Simulation summary

Q: What does PBEsol on HSE06 geometries give for a Ga–Fe defect pair (Ga_Si–Fe_i) in silicon (Si) (charge 0, spin 3/2, about C3v symmetry, nucleus: Si with 4 Si at 2.34 to 2.39 Å and 1 Fe at 2.45 Å, 2.45 Å from the atom with the most spin, mean of 3 alike) (remark: the isotropic part lacks core polarization)?
A: The A_iso(²⁹Si) is 2.10 MHz and the b(²⁹Si) (A∥ = a + 2b) is 1.56 MHz.